Calculations on the band of the umbrella of CH3 bonded to N (mixed with the antisymmetric deformation of CH3 bonded to Si; 2 modes per cell) at the reacting site after the step SiMe3(NMe2) → SiMe3* + NMe2* on uncovered MgO(100) (cell area 1.4 nm²) with rev-vdW-DF2 (remark: such values missed their lab check in r2SCAN+rVV10; the product may have lower forms) yield an intensity-weighted average harmonic wavenumber of 1385 cm⁻¹. With r2SCAN+rVV10, we obtain for Mg_3 cluster on α-cristobalite SiO2(101) with 4.9 single silanols per nm² (energetically preferred flat adsorption geometry) (remark: may include a change of the surface itself) a r_min(Mg-Mg) within the cluster of 3.12 Å, a d_min(O_surf) of 2.15 Å, a total Bader charge of the cluster of 0.32 e, a net Hirshfeld spin moment of the cluster of 0.0 μ_B and an adhesion energy relative to the free cluster frozen in its supported geometry (positive = bound) of 0.75 eV.